ordered GaP₀.₂As₀.₈ in R3m by PET-OMat-S (machine-learned potential) (remark: without LO-TO splitting) → highest phonon wavenumber at q = 0 (without LO–TO splitting) 343 1/cm